At the r2SCANh level, K2Hg2Sb2Te5S in Pmn21 shows a net moment of 0.0 μB per atom.
At the DFT (r2SCAN) level, triclinic Al₈Na₁₆Nb₃O₄₀Ta₅ in P1, No. 1 shows an energy of formation of -2.8 eV per atom.
According to Eliashberg theory (on r2SCAN's linear response, with PBEsol's spin-orbit correction), tetragonal HfN₂Zr in P4/mmm, No. 123 (spin-orbit: if heavy) has a superconducting temperature by isotropic Eliashberg theory of 13.1 K, a superconducting temperature by anisotropic Eliashberg theory in r2SCAN, with any correction for spin-orbit coupling of 13.8 K, an electron-phonon coupling λ of 0.88, a logarithmic mean energy of the phonons that couple in r2SCAN, with any correction for spin-orbit coupling of 26.0 meV, a Sommerfeld coefficient γ in r2SCAN, with any correction for spin-orbit coupling of 5.52 mJ/(mol K²) and a London penetration depth without defects in r2SCAN, with any correction for spin-orbit coupling of 30 nm.
At the DD-RSH-CAM with spin-orbit coupling level, orthorhombic BBe₂CuS₄ in Pmn2₁, No. 31 shows a computed band gap of 4.1 eV.